Simulation summary

Formula & Symmetry & Case & Theory & Remark & Result \\
\hline
PbSn2SSe2 & P-3m1 & (10-10) surface, 10.9 Å film & GGA-PBEsol & - & mean nearest-neighbour distance 2.769 angstrom; height difference between the highest and lowest nuclei in the film 9.749 angstrom; minimum atomic pair distance r$_{min}$ 2.678 angstrom \\
ordered Cd$_{0.5}$Zn$_{0.5}$Te & #156 & (11$\bar{2}$0) surface, 4.5 Å thick film & GGA-PBE & - & mean nearest-neighbour distance 2.641 angstrom; height difference between the highest and lowest nuclei in the film 2.915 angstrom; minimum atomic pair distance r$_{min}$ 2.593 angstrom \\
SnGe$_2$SeTe$_2$ & #156 & (11$\bar{2}$0) surface, 4.2 Å thick film & GGA-PBE & - & mean nearest-neighbour distance 2.731 angstrom; height difference between the highest and lowest nuclei in the film 2.161 angstrom; minimum atomic pair distance r$_{min}$ 2.600 angstrom \\
α-NaAlO$_2$ & - & (11$\bar{2}$0) surface, 8.6 Å thick film & GGA-PBEsol & - & mean nearest-neighbour distance 1.964 angstrom; height difference between the highest and lowest nuclei in the film 7.895 angstrom; minimum atomic pair distance r$_{min}$ 1.765 angstrom \\
rutile MoO2 & P42/mnm & (001) surface, 4.8 Å film & GGA-PBE & - & mean nearest-neighbour distance 1.880 angstrom; height difference between the highest and lowest nuclei in the film 2.775 angstrom; minimum atomic pair distance r$_{min}$ 1.865 angstrom \\
CoNiSi$_4$ & #59 & (100) surface, 7.5 Å thick film & GGA-PBEsol & - & mean nearest-neighbour distance 2.298 angstrom; height difference between the highest and lowest nuclei in the film 5.769 angstrom; minimum atomic pair distance r$_{min}$ 2.274 angstrom \\
TiPtSi$_2$ & #11 & (010) surface, 5.6 Å thick film & GGA-PBEsol & - & mean nearest-neighbour distance 2.452 angstrom; height difference between the highest and lowest nuclei in the film 4.008 angstrom; minimum atomic pair distance r$_{min}$ 2.352 angstrom \\
Cd$_2$P$_3$I & #15 & (001) surface, 14.7 Å thick film & r²SCAN & - & mean nearest-neighbour distance 2.475 angstrom; height difference between the highest and lowest nuclei in the film 13.87 angstrom; minimum atomic pair distance r$_{min}$ 2.164 angstrom \\
ordered Sb$_2$Se$_{1.5}$Te$_{1.5}$ & #12 & (010) surface, 4.1 Å thick film & GGA-PBEsol & - & mean nearest-neighbour distance 2.643 angstrom; height difference between the highest and lowest nuclei in the film 3.995 angstrom; minimum atomic pair distance r$_{min}$ 2.547 angstrom \\
B20 PtAl & #198 & (001) surface, 7.4 Å thick film & GGA-PBE & - & mean nearest-neighbour distance 2.546 angstrom; height difference between the highest and lowest nuclei in the film 5.591 angstrom; minimum atomic pair distance r$_{min}$ 2.515 angstrom \\
TiNiGe2 & Pmn21 & (010) surface, 11.5 Å film & r²SCAN & - & mean nearest-neighbour distance 2.458 angstrom; height difference between the highest and lowest nuclei in the film 10.48 angstrom; minimum atomic pair distance r$_{min}$ 2.387 angstrom \\
TiTaC$_2$ & #166 & (11$\bar{2}$0) surface, 6.2 Å thick film & GGA-PBEsol & - & mean nearest-neighbour distance 2.079 angstrom; height difference between the highest and lowest nuclei in the film 4.616 angstrom; minimum atomic pair distance r$_{min}$ 2.042 angstrom \\
Sb2Te3 & Pnma & sheet, 2 layers & PBE+D3(BJ) & - & mean nearest-neighbour distance 2.903 angstrom; thickness between the outermost atoms 12.65 angstrom; mean spacing of neighbouring layers 6.701 angstrom \\
In$_2$Al$_5$ & #12 & (100) surface, 13.4 Å thick film & LDA & - & mean nearest-neighbour distance 2.790 angstrom; height difference between the highest and lowest nuclei in the film 12.69 angstrom; minimum atomic pair distance r$_{min}$ 2.671 angstrom \\
rutile-type SiO$_2$ & - & (110) surface, 12.0 Å thick film & GGA-PBE & - & mean nearest-neighbour distance 1.739 angstrom; height difference between the highest and lowest nuclei in the film 11.44 angstrom; minimum atomic pair distance r$_{min}$ 1.678 angstrom \\
rocksalt HfN & - & (001) surface, 13.6 Å thick film & GGA-PBE & - & mean nearest-neighbour distance 2.223 angstrom; height difference between the highest and lowest nuclei in the film 11.54 angstrom; minimum atomic pair distance r$_{min}$ 2.130 angstrom \\
Hg$_5$S$_2$Se$_2$Te & #44 & (100) surface, 4.3 Å thick film & GGA-PBEsol & - & mean nearest-neighbour distance 2.547 angstrom; height difference between the highest and lowest nuclei in the film 3.596 angstrom; minimum atomic pair distance r$_{min}$ 2.455 angstrom \\
W$_2$MoSi$_6$ & #21 & (001) surface, 6.6 Å thick film & GGA-PBEsol & - & mean nearest-neighbour distance 2.514 angstrom; height difference between the highest and lowest nuclei in the film 4.520 angstrom; minimum atomic pair distance r$_{min}$ 2.440 angstrom \\
BiSbSTe$_2$ & #160 & two-dimensional (2D) nanosheet, 2L & PBE+D3(BJ) & - & mean nearest-neighbour distance 2.924 angstrom; thickness between the outermost atoms 16.97 angstrom; mean spacing of neighbouring layers 9.748 angstrom \\
HfZrTiSe6 & Cm & sheet, 2 layers & PBE+D3(BJ) & - & mean nearest-neighbour distance 2.611 angstrom; thickness between the outermost atoms 9.276 angstrom; mean spacing of neighbouring layers 6.020 angstrom \\
YIn$_3$ & - & thin film exposing the (111) face, ≈10 Å thick, In → Al substitution at the outermost In sites & GGA-PBEsol & - & mean nearest-neighbour distance 3.018 angstrom; thickness between the outermost atoms 7.728 angstrom; substituent–host NN distance in the slab 3.104 angstrom \\
ordered Ta$_{0.5}$Nb$_{0.5}$Ga$_3$ & #67 & (110) surface, 6.9 Å thick film & GGA-PBE & - & mean nearest-neighbour distance 2.647 angstrom; height difference between the highest and lowest nuclei in the film 5.316 angstrom; minimum atomic pair distance r$_{min}$ 2.595 angstrom \\
wurtzite GaAs & P63mc & (10-10) surface, 10.5 Å film & GGA-PBE & - & mean nearest-neighbour distance 2.451 angstrom; height difference between the highest and lowest nuclei in the film 8.719 angstrom; minimum atomic pair distance r$_{min}$ 2.391 angstrom \\
LiAg & #194 & (10$\bar{1}$0) surface, 7.6 Å thick film & GGA-PBE & - & mean nearest-neighbour distance 2.729 angstrom; height difference between the highest and lowest nuclei in the film 7.112 angstrom; minimum atomic pair distance r$_{min}$ 2.662 angstrom \\
CoNiAl5 & Cm & (010) surface, 5.6 Å film & GGA-PBEsol & - & mean nearest-neighbour distance 2.368 angstrom; height difference between the highest and lowest nuclei in the film 4.962 angstrom; minimum atomic pair distance r$_{min}$ 2.300 angstrom \\
ZnSe & - & (110) surface, 10.0 Å thick film & r²SCAN & - & mean nearest-neighbour distance 2.411 angstrom; height difference between the highest and lowest nuclei in the film 8.318 angstrom; minimum atomic pair distance r$_{min}$ 2.381 angstrom \\
TiSnS$_4$ & #12 & two-dimensional (2D) nanosheet, 2L & PBE+D3(BJ) & - & mean nearest-neighbour distance 2.464 angstrom; thickness between the outermost atoms 8.624 angstrom; mean spacing of neighbouring layers 5.688 angstrom \\
MoGeO$_4$ & #65 & (010) surface, 10.1 Å thick film & GGA-PBE & not the ground state & mean nearest-neighbour distance 1.905 angstrom; height difference between the highest and lowest nuclei in the film 9.419 angstrom; minimum atomic pair distance r$_{min}$ 1.817 angstrom \\
Fe$_3$Ge & - & thin film exposing the (111) face, ≈8 Å thick, Fe → Os substitution at the outermost Fe sites & GGA-PBEsol & - & mean nearest-neighbour distance 2.510 angstrom; thickness between the outermost atoms 6.919 angstrom; substituent–host NN distance in the slab 2.555 angstrom \\
CuSe$_2$ & #58 & (100) surface, 15.0 Å thick film & GGA-PBEsol & - & mean nearest-neighbour distance 2.391 angstrom; height difference between the highest and lowest nuclei in the film 14.32 angstrom; minimum atomic pair distance r$_{min}$ 2.356 angstrom \\
Ti$_4$Al$_2$CN & #164 & (10$\bar{1}$0) surface, 5.3 Å thick film & GGA-PBE & - & mean nearest-neighbour distance 2.218 angstrom; height difference between the highest and lowest nuclei in the film 5.889 angstrom; minimum atomic pair distance r$_{min}$ 2.013 angstrom \\
InGaPAs & #8 & (010) surface, 6.2 Å thick film & GGA-PBE & - & mean nearest-neighbour distance 2.453 angstrom; height difference between the highest and lowest nuclei in the film 4.746 angstrom; minimum atomic pair distance r$_{min}$ 2.341 angstrom \\